{"compound": "Rb2ReCl6", "space_group": "Fm-3m", "system": "neutral Cl vacancy, 36-atom cell, from the pure elements", "method": "r²SCAN", "remark": "not the ground state", "formation energy E_f [eV]": 2.97}
{"compound": "monoclinic NbWMo", "space_group": "C2/m", "system": "(100) facet, 7.8 Å thin film", "method": "r²SCAN", "D(E) averaged from about 0.2 eV below to about 0.2 eV above EF [states/eV per atom]": 0.867}